Simulation summary

gas-phase dissociation Hf(NMe2)(OH)⁺ → Hf(NMe2)⁺ + OH | ωB97M-V//ωB97X-D3(BJ) (remark: not checked against measurements) | fragmentation energy at 0 K 5.34 eV
gas-phase dissociation Ni(EtCp)2⁺ → Ni(EtCp)⁺ + EtCp | ωB97M-V//ωB97X-D3(BJ) (remark: not checked against measurements; a ground state's spin is unsure) | fragmentation energy at 0 K 3.89 eV